DFT results

beta-Si₃N₄, H–Al defect pair (Hᵢ–Al(Si)), charge 0, C1 symmetry, atom: the defect's H, with 1 N as neighbours by r2SCAN meta-GGA → distance H···N (to the nearest acceptor that the N-H faces) 1.68 Å, distance N···N (to the nearest acceptor that the N-H faces) 2.74 Å, angle N-H···N (to the nearest acceptor that the N-H faces) 177 degrees